Simulation summary

PBE predicts that LiZn2ReN4 (space group Pmn2_1) has a mass density of 6.36 g/cm3, a formation energy ΔEcp relative to the most competing phases of -64 meV per atom and an energy of cohesion of 4.34 eV per atom.

r2SCAN gives W2Fe5Al3 (space group R-3m) a formation enthalpy of -0.10 eV per atom.